When the second transition state in the aqueous cleavage of the Ge-S bond of Ge(OH)3-SGeH3 (a cluster model of sulfur-passivated germanium) by HF (3 further explicit waters, etchant at 1 mol/L, associative path; at this point: Ge-S breaks and 2 H transfers) is calculated with ωB97M-V/SMD//B3LYP-D4, the Wiberg bond order between the central Ge and the leaving S is 0.51, the intrinsic atomic orbital partial charge on the central germanium atom is 1.64 e and the IAO charge on the leaving S is -0.38 e.

When the second intermediate in the aqueous oxidation of the Ge-S bond of GeH2(OH)-SGeH3 (a cluster model of GeS2) by H2O2 (3 further explicit waters, etchant at 1 mol/L, multistep oxidation; at this point: with the bond whole after the oxidant has split) is calculated with ωB97M-V/SMD//B3LYP-D4, the Wiberg bond order between the central Ge and the leaving S is 0.76, the intrinsic atomic orbital partial charge on the central germanium atom is 0.90 e and the IAO charge on the leaving S is 0.47 e.